## ZnCu in Fd-3m
HSE06 results
theoretical band-gap energy: 0.00 eV
observed: ZnCu (Pm-3m): band gap = 0 eV (metallic, no gap)

## Nb2CN in Cmc21, neutral N vacancy, 32-atom cell
optPBE-vdW results
DOS near EF (about ±0.4 eV): 0.516 states/eV per atom

## RbLiZnO2 in I-4m2, (100) surface, 3.5 Å film
r²SCAN results
CBM depth below vacuum: 1.73 eV

## V8Cr in I4/mmm, (101) surface, 8.4 Å film
HISS results
remark: doubtful: it includes the strain energy of another functional's geometry
E_surf: 2.78 J m⁻²